First-principles data

| Compound | Symmetry | Method | n-type Fermi-level limit below E_C [eV] | Fermi-level limit for hole doping, measured upward from the top of the valence band [eV] |
|---|---|---|---|---|
| MgZnTeSe | R3m | the study of doping limits (r²SCAN+rVV10, against HSE06's band edges) | 0.275 | -0.37 |